DFT results

formula, symmetry, case, functional, result
cubic Nb6GaGe, Pm-3, -, r²SCAN, density 8.49 g/cm³; energy above competing phases 51 meV/atom; cohesive energy 5.95 eV/atom; states at Fermi level 1.47 per eV per atom
orthorhombic MgMnGe, Pnma, -, r²SCAN, density 4.81 g/cm³; energy above competing phases 36 meV/atom; cohesive energy 3.21 eV/atom; states at Fermi level 0.18 per eV per atom
trigonal Os11IrSi12, P3, -, r²SCAN, density 13.44 g/cm³; energy above competing phases 35 meV/atom; cohesive energy 6.72 eV/atom; states at Fermi level 0.29 per eV per atom
orthorhombic TiNb5InSb, Pmm2, -, r²SCAN, density 8.41 g/cm³; cohesive energy 5.44 eV/atom; states at Fermi level 1.216 per eV per atom
tetragonal Mn2Co, I4/mmm, -, r²SCAN, density 7.45 g/cm³; cohesive energy 3.96 eV/atom; states at Fermi level 0.151 per eV per atom
tetragonal CsKI2, P4/mmm, -, r²SCAN, density 3.34 g/cm³; energy above competing phases 35 meV/atom; cohesive energy 2.72 eV/atom
tetragonal LiMgAsS4, I-4, -, r²SCAN, density 2.33 g/cm³; energy above competing phases 48 meV/atom; cohesive energy 3.40 eV/atom
Cs4CoTiO6, C2/m, -, r²SCAN+U, density 4.58 g/cm³; energy above competing phases 14 meV/atom
tetragonal BaAu2S2, I41/amd, -, r²SCAN+rVV10, density 7.52 g/cm³; energy above competing phases -37 meV/atom; cohesive energy 4.27 eV/atom
hexagonal Ga2Sn2GeO3N4, P63/mmc, -, r²SCAN, density 6.67 g/cm³; cohesive energy 4.35 eV/atom
monoclinic GeSi2N4, P21/m, -, r²SCAN, density 3.98 g/cm³; energy above competing phases 9 meV/atom; cohesive energy 5.51 eV/atom
monoclinic CaPt3O6, C2/m, -, r²SCAN, density 8.56 g/cm³; energy above competing phases 226 meV/atom; cohesive energy 4.63 eV/atom
orthorhombic La2RhCN2, Immm, -, r²SCAN+rVV10, density 7.43 g/cm³; cohesive energy 6.09 eV/atom; states at Fermi level 0.378 per eV per atom
monoclinic Li5CuO3, Pm, NM calculation, r²SCAN+U, density 3.12 g/cm³
rhombohedral Cs2PbCdBr3Cl3, R3, -, r²SCAN+rVV10, density 4.55 g/cm³; energy above competing phases 25 meV/atom; cohesive energy 3.09 eV/atom
trigonal NiAu3O6, P3121, -, r²SCAN+U, density 7.41 g/cm³; energy above competing phases 46 meV/atom